Simulation summary

r2SCAN meta-GGA gives PtAg2Au9 in P4/mmm a nearest neighbours (Au–Au) of 2.87 Å, a nearest neighbours (Pt–Au) of 2.87 Å and a nearest neighbours (Ag–Au) of 2.90 Å.
r2SCAN+rVV10 predicts that Tl3U3VSe8 in R-3m has a nearest neighbours (V–Se) of 2.72 Å, a nearest neighbours (U–Se) of 2.85 Å and a nearest neighbours (Tl–Se) of 3.25 Å.
r2SCAN+rVV10 gives C$_{15}$H$_9$NO$_4$S in P$\bar{1}$ a nearest neighbours (H–N) of 1.02 Å, a nearest neighbours (H–O) of 1.02 Å, a nearest neighbours (C–H) of 1.08 Å, a nearest neighbours (C–O) of 1.21 Å, a nearest neighbours (C–N) of 1.37 Å and a nearest neighbours (C–C) of 1.38 Å.
r2SCAN meta-GGA gives YRhPtSi$_2$ in I$\bar{4}$m2 a nearest neighbours (Si–Si) of 2.35 Å, a nearest neighbours (Pt–Si) of 2.43 Å, a nearest neighbours (Rh–Si) of 2.43 Å and a nearest neighbours (Y–Si) of 3.09 Å.
r2SCAN meta-GGA gives SrCaPdGa in Amm2 a nearest neighbours (Pd–Ga) of 2.53 Å, a nearest neighbours (Ca–Pd) of 3.03 Å and a nearest neighbours (Sr–Ga) of 3.24 Å.
r2SCAN meta-GGA gives TiVW in P4/nmm a nearest neighbours (V–W) of 2.63 Å and a nearest neighbours (Ti–W) of 2.72 Å.
r2SCAN meta-GGA predicts that SrCr2B6 in Immm has a nearest neighbours (B–B) of 1.78 Å, a nearest neighbours (Cr–B) of 2.18 Å and a nearest neighbours (Sr–B) of 2.90 Å.
r2SCAN+U+rVV10 gives Cu$_3$O$_2$(AsF$_6$) in C2/m a nearest neighbours (As–F) of 1.74 Å and a nearest neighbours (Cu–O) of 1.80 Å.
r2SCAN+U gives CuMgMn$_3$O$_8$ in C2/m a nearest neighbours (Mn–O) of 1.88 Å, a nearest neighbours (Cu–O) of 2.00 Å and a nearest neighbours (Mg–O) of 2.00 Å.
r2SCAN meta-GGA predicts that La$_3$CuZn$_2$ in Cmmm has a nearest neighbours (La–Cu) of 3.13 Å and a nearest neighbours (La–Zn) of 3.19 Å.
r2SCAN meta-GGA predicts that Ag5Au5Sn2 in C2/m has a nearest neighbours (Ag–Ag) of 2.87 Å, a nearest neighbours (Ag–Au) of 2.88 Å, a nearest neighbours (Au–Sn) of 2.89 Å and a nearest neighbours (Au–Au) of 2.95 Å.
r2SCAN meta-GGA predicts that TiFeGe in Amm2 has a nearest neighbours (Fe–Ge) of 2.39 Å and a nearest neighbours (Ti–Ge) of 2.62 Å.
r2SCAN meta-GGA gives SrZnPoO in P6$_3$mc a nearest neighbours (Zn–O) of 1.89 Å, a nearest neighbours (Sr–O) of 2.51 Å and a nearest neighbours (Zn–Po) of 2.73 Å.
r2SCAN meta-GGA gives Ti5Ni6Zn in Immm a nearest neighbours (Ti–Ni) of 2.47 Å and a nearest neighbours (Ni–Zn) of 2.69 Å.
r2SCAN+rVV10 predicts that Na$_3$SbTe$_3$ in P2$_1$3 has a nearest neighbours (Sb–Te) of 2.81 Å and a nearest neighbours (Na–Te) of 3.20 Å.
r2SCAN meta-GGA gives LaCrAl$_{11}$ in C2/m a nearest neighbours (Al–Al) of 2.63 Å, a nearest neighbours (Cr–Al) of 2.63 Å and a nearest neighbours (La–Al) of 3.29 Å.